Within r2SCAN meta-GGA, the (Ca_Al–C_O) defect complex in α-alumina (charge-state-specific ground-state geometry) (remark: the pair may not be bound; not checked against measurements) is found to have a charge-state -2 relaxation volume, Fermi level pinned to the valence band edge of 20.4 Å^3 and a relaxation volume in charge state -2 with the Fermi level at the conduction band minimum of 4.5 Å^3.
Within HSE06 hybrid DFT, Zr on Si's site next to interstitial Cu in α-quartz SiO2 (P3221) (in its lowest form at each charge) (remark: not checked against measurements) is found to have a charge-state +2 relaxation volume, Fermi level pinned to the valence band edge of 14.4 Å^3 and a relaxation volume in charge state +2 with the Fermi level at the conduction band minimum of 48.1 Å^3.
Interstitial Ni in monoclinic HfO2 (P21/c) (in its lowest form at each charge) was studied in HSE06 hybrid DFT (remark: not checked against measurements), where its charge-state +1 relaxation volume, Fermi level pinned to the valence band edge equals 6.0 Å^3 and its relaxation volume in charge state +1 with the Fermi level at the conduction band minimum equals 6.1 Å^3.